First-principles data

formula & system & theory & remark & Lu segregation energy relative to the film center, negative when favorable [eV per Lu] \\
\hline
vacuum-separated HfO$_{2}$ (001) slab containing 6 cation planes and constructed from the non-centrosymmetric orthorhombic structure (space group Pca2_1) & P along [001], 1×2 supercell, 2 each of OH⁻ on the (+) polar surface and H⁺ on the (−) polar surface, Hf-site doping with 2 Lu plus 1 O vacancy per 52 Å² supercell, Lu in cation layer 1 counted from the (−) surface & PBEsol on r2SCAN+rVV10 geometries & the same calculation in r2SCAN+rVV10 missed its lab check; includes a rearrangement of a face with the dopants in the middle & -0.127 \\